Computed values

Formula; Case; Functional; Remark; F binding energy (positive if bound) relative to interstitial F 4.2 Å into amorphous SiO₂, Fermi level at the VBM of Si [eV]; F binding energy, EF at the center of the Si band gap, reference interstitial F 4.2 Å into amorphous SiO₂, positive when bound [eV]; Binding energy of F referenced to interstitial F (4.2 Å into the amorphous SiO₂), Fermi energy at the CBM of Si, positive = bound [eV]
Si dangling bond with O_3 back-bonding and an added F, near the SiO₂-on-Si(111) interface; 4.8 Å into the amorphous SiO2 from interface 2; DFT-HSE06; "one site in one model; the site was built around H, so may be tight; a lower structure may be missing; not checked against measurements"; 5.00; 4.45; 3.89